| compound | symmetry | theory | magnetization M [Bohr magnetons per atom] |
|---|---|---|---|
| AlMgN8Ti6 | Fm-3m | DFT-PBEsol | 0.0 |
| AlGe2LaO9Sr2 | P3m1 | DFT (r2SCAN) | 0.0 |
| CClY | C2/m | DFT (r2SCAN) | 0.0 |
| ZrSnN2 | R3m | hybrid DFT (HSE06) | 0.0 |